Compound	Symmetry	Case	Theory	(S²σ/τ)_max at T = 300 K [×10¹⁰ W/(m K² s)]	(S²σ/τ)_max at T = 600 K [×10¹⁰ W/(m K² s)]	(S²σ/τ)_max at T = 900 K [×10¹⁰ W/(m K² s)]
Sr2ZnZrS5	No. 36	conduction electrons	HSE06 with spin–orbit coupling	7.6	16	22
BaSb2Xe5F22	No. 69	conduction electrons	r2SCAN with spin–orbit coupling	4.0	6.2	6.2